Simulation summary

SevenNet-0 (machine-learned potential) gives tetragonal MnFePd3Ni3 in P-4m2 a formation energy of -0.05 eV/atom. PBE gives monoclinic SnGeSi2O8 in P2/m (under uniaxial strain of +1% in the [010] direction) a lowest optical phonon at the zone centre (negative if imaginary) of 145.9 cm⁻¹, a mean electronic relative permittivity of 4.101 and a long-wavelength refractive index (mean over directions) of 2.025. PBEsol predicts that orthorhombic SnSi2Ge3 in Imm2 has a shear modulus (Hill average) of 46.87 GPa, a Young's modulus (Hill average) of 115.2 GPa, a Poisson's ratio (Hill average) of 0.229, a Vickers hardness (empirical estimate) of 7.077 GPa and a longitudinal speed of sound in a polycrystal of 5.371 km/s. r²SCAN gives delafossite AuAlO2 in R-3m a mean electron effective mass of 0.57 m_e.